First-principles data

PBEsol on r2SCAN+rVV10 geometries run on unsupported (001) nanosheet comprising 6 cationic layers of orthorhombic Pca21-Hf0.5Zr0.5O2, polar axis c, Hf and Zr in alternate planes, with 2 × (O added as a peroxide) on each face per 26 Å² cell, faces named by its polarization as cut (remark: not checked against measurements; the film left that phase as it relaxed, and what it became depends on the search; rough, as the bare film leaves this phase) finished: energy change from the bare film (per O added as a peroxide, taking up O2, negative if favorable) = 0.169 eV
LDA on r2SCAN+rVV10 geometries run on unsupported 8-cation-layer ZrO2 (100) slab cleaved from the tetragonal P42/nmc phase, indexed on a 3.6 × 3.6 × 5.2 Å cell, with 1 H2O taken up on each face per 37 Å² cell (remark: the same calculation in r2SCAN+rVV10 missed its lab check; it may have no barrier to the lower form; rough, as the bare film leaves this phase; only metastable) finished: energy change from the bare film (per H2O taken up, negative if favorable) = -1.630 eV